formula; symmetry; case; method; remark; surface energy [J m⁻²]
(0001) TlScTe₂ surface; R3̄m, no. 166; another cut of the same face; r2SCAN+rVV10; may be polar; 0.68
(311) C15 ZrCr₂ surface; -; without spin polarization; DFT-PBEsol; -; 2.84
(0001) LuMg₂S₃ surface; P3̄m1, no. 164; -; DFT (r2SCAN); -; 0.62
(103) Co₂OsGe₄ surface; I4₁/a, no. 88; without spin polarization; DFT (r2SCAN); -; 1.51
(012) NaBa₃O₂ surface; Pmmn, no. 59; -; DFT (r2SCAN); -; 0.21
(100) ZnGa₄ON₄ surface; Imm2, no. 44; -; DFT (r2SCAN); -; 1.70
(101) Sr₂NbO₄ surface; I4/mmm, no. 139; -; DFT-PBEsol; -; 0.86
WReS3Br; P-1; (001) surface; r2SCAN+rVV10; -; 0.17
(321) Cs₂Zn₃Sn₂ surface; I2₁3, no. 199; -; DFT (r2SCAN); may be polar; 0.31
(110) Cu₂CdBS₃Br surface; Pmn2₁, no. 31; -; DFT (r2SCAN); -; 0.30
(101̄0) RhSn surface; P6̄2m, no. 189; -; DFT-PBEsol; -; 1.53
(101) PbZrS₃ surface; Pnma, no. 62; -; r2SCAN+rVV10; -; 0.65
(201) BaLaTi₂O₅N surface; Pmc2₁, no. 26; -; DFT (r2SCAN); -; 1.14
(010) SrNb₂O₄ surface; Pbcm, no. 57; -; DFT (r2SCAN); -; 1.17
Sc3InS6; R3; (0001) surface; DFT (r2SCAN); -; 0.32
(100) Ta₂Re₄B₃ surface; Ima2, no. 46; -; r2SCAN+rVV10; -; 3.21
(101̄3) DyGaAl surface; P6₃/mmc, no. 194; -; DFT (r2SCAN); -; 1.28
(001) KLa₃Sc₂Ru₄As₄O₅ surface; P4/mmm, no. 123; -; DFT (r2SCAN); -; 0.82
Li2ScAlS4; C2; (110) surface; DFT (r2SCAN); -; 0.39
(001) CdBe₅Se₆ surface; P4̄m2, no. 115; -; DFT (r2SCAN); -; 0.75
(211) Zr₄Ni₄GaGe₂As surface; I4̄2m, no. 121; without spin polarization; DFT (r2SCAN); may be polar; 2.28
(101̄6) BP surface; P6₃mc, no. 186; -; r2SCAN+rVV10; -; 2.41
(310) Sr₂C₃ surface; I4̄3d, no. 220; -; DFT (r2SCAN); -; 0.65
(110) Ru₅Si₃ surface; P4/mmm, no. 123; -; DFT (r2SCAN); -; 2.05